Computed values

diamond cubic Si (Fd3̄m, #227), Au substitutional paired with an O interstitial, charge 0, spin 1/2, about Cs symmetry, nucleus: Si with 4 Si at 2.36 Å, 3.83 Å from the atom with the most spin, mean of 2 alike | PBEsol on HSE06 geometries (remark: the isotropic part lacks core polarization) | isotropic hyperfine interaction with the ²⁹Si nucleus -21.5 MHz | A_dip(²⁹Si) (A∥ = A_iso + 2A_dip) -4.20 MHz